Simulation summary

Task: estimate the r2SCAN+DMFT at 600 K with a fixed double counting result for ScCo₂In in #225 (double counting: fixed, bands: r2scan, kelvin: 600) (remark: with mostly assumed scattering).
Answer: electronic contribution to the thermal conductivity of the paramagnetic phase at 600 K (DMFT) 16.9 W/m·K